Computed values

Within DD-RSH-CAM with spin-orbit coupling, PbIF (space group Pnma) is found to have a theoretical bandgap difference (lowest direct − fundamental, DD-RSH-CAM) of 0.24 eV.
Within r²SCAN, Gd2Pd11Tl3 (space group Pmmm) is found to have a largest atomic magnetic moment of 7.02 μB, a magnetization of 0.59 T, an unsigned degree of spin polarisation at EF of 7 % and an energy of the lowest non-ferromagnetic order relative to the ferromagnetic state of 3 meV per magnetic atom.
Within r²SCAN+U, NiCr2O4 (nickel chromite) (space group No. 10) is found to have a net magnetic moment μ of 0.29 Bohr magnetons per atom. Measurements on NiCr2O4 (spinel) find a saturation moment per atom of 0.0471 μB (4.2 K, at 10 kOe).
Within r²SCAN+rVV10, Bi3 Hg1 Mg2 Rb3 (space group No. 67) is found to have an E_form of -0.51 eV/atom.
Al1 Cu3 S4 (space group No. 215) was studied in r²SCAN+rVV10, where its net magnetic moment μ equals 0.00 Bohr magnetons per atom.
Within r²SCAN+rVV10, Cl3 H4 N1 V1 (space group No. 147) is found to have a density ρ of 2.35 g/cm^3, an E_compound − E_competing phases of -9 meV/atom and a cohesive energy per atom of 3.63 eV/atom.
Cs1 H2 In1 (space group No. 63) (non-spin-polarized) was studied in r²SCAN, where its density ρ equals 3.90 g/cm^3 and its cohesive energy per atom equals 2.20 eV/atom.
Within r²SCAN+rVV10, Te1 Ti1 Zr1 (space group No. 129) is found to have a theoretical bandgap energy of 0.00 eV.
Na5 P1 Si1 Zn1 (space group No. 187) was studied in LAK, where its net magnetic moment μ equals 0.00 Bohr magnetons per atom.
Within PET-MAD, harmonic (on a structure that the potential relaxed and DFT didn't), (H2O2)(Cl2)2 (space group P21/c) is found to have a frequency of the softest zone-centre optic mode with a machine-learning interatomic potential (negative when imaginary) of -20 cm^-1, a ML-potential frequency of the top Gamma-point phonon excluding the LO shift of 3561 cm^-1, a MLIP-predicted frequency of the softest cell-doubling mode (negative for an unstable mode) of -28 cm^-1, a wavenumber of the largest imaginary mode from a machine-learned force field (written as negative, 0 if absent) of -28 cm^-1 and a MLIP maximum phonon frequency of 3561 cm^-1.
SmIr2B (space group P6222) was studied in GGA-PBE, where its E_form equals -0.62 eV/atom.
Within r²SCAN, Li2BeF4 (space group Cm) is found to have a density ρ of 2.64 g/cm^3, an E_compound − E_competing phases of 40 meV/atom and a cohesive energy per atom of 4.79 eV/atom.